First-principles data

shorted MIM capacitor with a wurtzite Al₀.₆₇Sc₀.₃₃N(0001) dielectric and Mo(110) electrodes, 8 cation planes thick, ordered alloy with zigzag chains of the rarer cation, bcc Mo strained to fit the film, abrupt single-domain model, with Nb in place of the metal of the electrode's first plane at its top interface, polarized away from the top interface by RPBE on r²SCAN+rVV10 geometries (remark: not checked against measurements) -> modification-induced shift of the top electron barrier height relative to the unmodified interface -0.33 eV